Calculated properties

- LaNa₂O₆I [R3̄], -1% equibiaxial strain in (112̄0): AM05 calculated band gap 2.8 eV